Calculated properties

all-amorphous ZrO₂-on-Al₂O₃ stack, Zr atom (bonded to 6 O at 2.07 to 2.29 Å; 2.1 Å from the defect's centre; 4.8 Å into the amorphous ZrO2 from the other interface) at an O vacancy (charge 0; 5.5 Å into the amorphous ZrO2 from the interface) in a stack; hybrid DFT (HSE06) (remark: one small model of the interface); net charge on Zr from ground-state IAO population analysis 1.29 e